Simulation summary

(101)-oriented alpha-cristobalite SiO$_2$ with 4.9 Q3 Si-OH surface sites per nm², band of the C-O stretch of CO bonded to Ru (the higher in wavenumber of 2 such; one mode per cell) at the reacting site after the step Ru(chd)(CO)3 → Ru(chd)(CO)2* + CO (chd = 1,3-cyclohexadiene), 1.6 nm² cell by rev-vdW-DF2 (remark: not checked against measurements; the product may have lower forms) -> IR band intensity per simulation cell (electric field along the surface normal) 81 km/mol